crystal  symmetry  system  method  bond length r(C–C) in the defect center [Å]
4H-SiC  P6_3mc, hexagonal  (Al_{Si} + C_{i}) complex, 4H polytype, charge state +1, point group Cs  PBEsol at r²SCAN's lattice  1.264